Sn at the coincidence interface of Ir(111) with Ti-terminated TiN(111), substituting on the most compressed Ir site, one solute atom per 1.02 nm², matched at 16:13 surface cells, rotated by 13.9°, TiN strained by 0.8% and 0.8%; r²SCAN (remark: not checked against measurements; an idealized interface, with no sites tried inside the TiN); energy change on moving the solute from a substitutional site in bulk Ir to the segregation site: 0.06 eV
Mn at the metal/ceramic-type coincidence boundary joining Ir(111) to the Si-terminated (111) face of 3C-SiC, interfacial solute density of one atom per 0.77 nm², 4:3 surface cells in coincidence at 30°, SiC side strained by 1.9% and 1.9%; r²SCAN (remark: not checked against measurements; an idealized interface, with no sites tried inside the SiC); solute binding energy at the most stable site relative to a substitutional site in bulk Ir, negative if bound: -0.39 eV
Al at the coherent interface of Ir(111) with Ru(0001), substituting for Ir 3.3 Å from the interface plane, one solute atom per 0.77 nm², matched at 1:1 surface cells, rotated by 0°, Ru strained by 0.5% and 0.5%; r²SCAN (remark: not checked against measurements; an idealized interface, with no sites tried inside the Ru); energy change on moving the solute from a substitutional site in bulk Ir to the segregation site: 0.05 eV
Ta at the Σ5 symmetric tilt grain boundary on the (210) plane with [001] tilt axis in fcc Ir, Ir substitutional site, 2.8 Å off the boundary plane, 1 solute/0.83 nm²; r²SCAN (remark: this method missed its lab check); energy change on moving the solute from a substitutional site in bulk Ir to the segregation site: -0.18 eV
Si at the coincidence interface of Ir(111) with Ti(0001), one solute atom per 1.02 nm², matched at 16:13 surface cells, rotated by 13.9°, Ti strained by 2.7% and 2.7%; r²SCAN (remark: not checked against measurements; an idealized interface, with no sites tried inside the Ti; the interface's composition is only metastable; a lower structure may exist); solute binding energy at the most stable site relative to a substitutional site in bulk Ir, negative if bound: -0.18 eV